Simulation summary

## CuZnNiF6 [P42nm, no. 102]
r2SCAN+U results
number of electrons in occupied 3d states per Cu atom: 9.1
centre of gravity of the occupied Cu 3d states with respect to the top of the valence band: -3.16 eV
number of electrons in occupied 3d states per Zn atom: 10
centre of gravity of the occupied Zn 3d states with respect to the top of the valence band: -3.47 eV
number of electrons in occupied 3d states per Ni atom: 8.1
centre of gravity of the occupied Ni 3d states with respect to the top of the valence band: -1.94 eV

## AcMn2PaO8 [I-4]
r2SCAN+U results
number of electrons in occupied 6d states per Pa atom: 1.5
centre of gravity of the occupied Pa 6d states with respect to the top of the valence band: -3.69 eV
number of electrons in occupied 5f states per Pa atom: 1.4
centre of gravity of the occupied Pa 5f states with respect to the top of the valence band: -2.18 eV
number of electrons in occupied 2p states per O atom: 4.7
centre of gravity of the occupied O 2p states with respect to the top of the valence band: -2.81 eV

## Mg4AgIn7 [C2/m, no. 12]
r2SCAN meta-GGA results
number of electrons in occupied 4d states per Ag atom: 9.8
centre of gravity of the occupied Ag 4d states with respect to the Fermi energy: -5.18 eV
number of electrons in occupied 5s states per In atom: 1.4
centre of gravity of the occupied In 5s states with respect to the Fermi energy: -5.20 eV
number of electrons in occupied 5p states per In atom: 2.4
centre of gravity of the occupied In 5p states with respect to the Fermi energy: -3.33 eV

## C2H7I3N2O2 [P21/c, no. 14]
r2SCAN+rVV10 results
number of electrons in occupied 2p states per N atom: 3.7
centre of gravity of the occupied N 2p states with respect to the top of the valence band: -7.49 eV
number of electrons in occupied 5p states per I atom: 5.2
centre of gravity of the occupied I 5p states with respect to the top of the valence band: -1.25 eV

## U2FeAl20 [I-42m, no. 121]
r2SCAN meta-GGA results
number of electrons in occupied 3p states per Al atom: 2.0
centre of gravity of the occupied Al 3p states with respect to the Fermi energy: -3.88 eV

## RhIrCuGe [F-43m, no. 216]
r2SCAN meta-GGA results
number of electrons in occupied 4s states per Ge atom: 1.4
centre of gravity of the occupied Ge 4s states with respect to the Fermi energy: -10.22 eV
number of electrons in occupied 4p states per Ge atom: 2.8
centre of gravity of the occupied Ge 4p states with respect to the Fermi energy: -5.13 eV

## ScCu4Ga [F-43m, no. 216]
r2SCAN meta-GGA results
number of electrons in occupied 4p states per Ga atom: 3.0
centre of gravity of the occupied Ga 4p states with respect to the Fermi energy: -3.00 eV

## Y3Mg2Cu7 [R-3m, no. 166]
r2SCAN meta-GGA results
number of electrons in occupied 4d states per Y atom: 2.4
centre of gravity of the occupied Y 4d states with respect to the Fermi energy: -2.04 eV
number of electrons in occupied 3d states per Cu atom: 9.7
centre of gravity of the occupied Cu 3d states with respect to the Fermi energy: -3.11 eV

## Lu2HgO4 [C2/m, no. 12]
r2SCAN meta-GGA results
number of electrons in occupied 2p states per O atom: 5.0
centre of gravity of the occupied O 2p states with respect to the top of the valence band: -2.05 eV

## VMn4Co10Si5 [R-3m, no. 166]
r2SCAN meta-GGA results
number of electrons in occupied 3p states per Si atom: 3.2
centre of gravity of the occupied Si 3p states with respect to the Fermi energy: -4.85 eV

## Rb2Au2ZrSe4 [C222, no. 21]
r2SCAN+rVV10 results
number of electrons in occupied 4p states per Rb atom: 6.0
centre of gravity of the occupied Rb 4p states with respect to the top of the valence band: -11.19 eV
number of electrons in occupied 5d states per Au atom: 9.6
centre of gravity of the occupied Au 5d states with respect to the top of the valence band: -3.54 eV
number of electrons in occupied 4d states per Zr atom: 3.0
number of electrons in occupied 4p states per Se atom: 4.7

## ZrIrIn5 [P4/mmm, no. 123]
r2SCAN meta-GGA results
number of electrons in occupied 4d states per Zr atom: 3.2
centre of gravity of the occupied Zr 4d states with respect to the Fermi energy: -2.33 eV
number of electrons in occupied 5d states per Ir atom: 8.2
centre of gravity of the occupied Ir 5d states with respect to the Fermi energy: -2.93 eV
number of electrons in occupied 5s states per In atom: 1.0
centre of gravity of the occupied In 5s states with respect to the Fermi energy: -6.39 eV

## Pd2Pt3Ag [P-3m1, no. 164]
r2SCAN meta-GGA results
number of electrons in occupied 4d states per Pd atom: 9.2
centre of gravity of the occupied Pd 4d states with respect to the Fermi energy: -2.62 eV
number of electrons in occupied 5d states per Pt atom: 9.0
centre of gravity of the occupied Pt 5d states with respect to the Fermi energy: -3.09 eV
number of electrons in occupied 4d states per Ag atom: 9.8
centre of gravity of the occupied Ag 4d states with respect to the Fermi energy: -4.49 eV

## NaH2AsO4·H2O [P212121, no. 19]
r2SCAN meta-GGA results
number of electrons in occupied 1s states per H atom: 0.4
centre of gravity of the occupied H 1s states with respect to the top of the valence band: -5.86 eV
number of electrons in occupied 4s states per As atom: 0.6
centre of gravity of the occupied As 4s states with respect to the top of the valence band: -8.30 eV
number of electrons in occupied 4p states per As atom: 1.2
centre of gravity of the occupied As 4p states with respect to the top of the valence band: -4.25 eV

## Sr3PtO6 [R-3, no. 148]
r2SCAN meta-GGA results
number of electrons in occupied 5d states per Pt atom: 7.0
centre of gravity of the occupied Pt 5d states with respect to the Fermi energy: -5.17 eV
number of electrons in occupied 2p states per O atom: 5.1
centre of gravity of the occupied O 2p states with respect to the Fermi energy: -2.26 eV

## Cs2MnTe3 [Cmcm, no. 63]
r2SCAN+rVV10 results
number of electrons in occupied 5p states per Te atom: 4.8
centre of gravity of the occupied Te 5p states with respect to the Fermi energy: -1.83 eV

## InSb2O4Cl [P4/mmm, no. 123]
r2SCAN meta-GGA results
number of electrons in occupied 5p states per Sb atom: 1.5
centre of gravity of the occupied Sb 5p states with respect to the top of the valence band: -4.24 eV
number of electrons in occupied 2p states per O atom: 5.0
centre of gravity of the occupied O 2p states with respect to the top of the valence band: -3.92 eV
number of electrons in occupied 3p states per Cl atom: 5.6
centre of gravity of the occupied Cl 3p states with respect to the top of the valence band: -2.31 eV

## La4MnOS6 [P63mc, no. 186]
r2SCAN meta-GGA results
number of electrons in occupied 2p states per O atom: 4.7
centre of gravity of the occupied O 2p states with respect to the top of the valence band: -3.55 eV
number of electrons in occupied 3p states per S atom: 4.7
centre of gravity of the occupied S 3p states with respect to the top of the valence band: -2.10 eV

## RbBePO4 [Pna21]
r2SCAN meta-GGA results
number of electrons in occupied 4p states per Rb atom: 6.0
centre of gravity of the occupied Rb 4p states with respect to the top of the valence band: -8.57 eV
number of electrons in occupied 3p states per P atom: 1.1
centre of gravity of the occupied P 3p states with respect to the top of the valence band: -5.16 eV
number of electrons in occupied 2p states per O atom: 5.1
centre of gravity of the occupied O 2p states with respect to the top of the valence band: -2.69 eV

## C13H10N2O4 [Pc, no. 7]
r2SCAN+rVV10 results
number of electrons in occupied 2p states per N atom: 2.7
centre of gravity of the occupied N 2p states with respect to the top of the valence band: -7.08 eV

## ZnBe2F6 [C2/c, no. 15]
r2SCAN meta-GGA results
number of electrons in occupied 3d states per Zn atom: 10
centre of gravity of the occupied Zn 3d states with respect to the top of the valence band: -2.41 eV
number of electrons in occupied 2p states per F atom: 5.7
centre of gravity of the occupied F 2p states with respect to the top of the valence band: -2.44 eV

## Tl3AcSc2Te6 [C2/m, no. 12]
r2SCAN+rVV10 results
number of electrons in occupied 6s states per Tl atom: 1.9
centre of gravity of the occupied Tl 6s states with respect to the top of the valence band: -5.49 eV
number of electrons in occupied 6p states per Tl atom: 1.1
number of electrons in occupied 3d states per Sc atom: 1.6
centre of gravity of the occupied Sc 3d states with respect to the top of the valence band: -2.62 eV
number of electrons in occupied 6d states per Ac atom: 1.9

## La3Cd2Sb3O14 [R-3m, no. 166]
r2SCAN meta-GGA results
number of electrons in occupied 5d states per La atom: 1.1
centre of gravity of the occupied La 5d states with respect to the top of the valence band: -2.39 eV
number of electrons in occupied 4f states per La atom: 0.2
centre of gravity of the occupied La 4f states with respect to the top of the valence band: -1.34 eV
number of electrons in occupied 4d states per Cd atom: 9.9
centre of gravity of the occupied Cd 4d states with respect to the top of the valence band: -6.13 eV

## Sc5Ni4Au [P4/mmm, no. 123]
r2SCAN meta-GGA results
number of electrons in occupied 3d states per Sc atom: 1.9
centre of gravity of the occupied Sc 3d states with respect to the Fermi energy: -2.19 eV
number of electrons in occupied 3d states per Ni atom: 8.9
centre of gravity of the occupied Ni 3d states with respect to the Fermi energy: -2.12 eV
number of electrons in occupied 5d states per Au atom: 9.6
centre of gravity of the occupied Au 5d states with respect to the Fermi energy: -5.32 eV